Calculated properties

crystal  functional  remark  energy of reaction with all species adsorbed separately [eV]
the reaction CNH2* → NH2* + C* on Al-terminated D023-ZrAl3(110)  rev-vdW-DF2  not checked against measurements  -1.22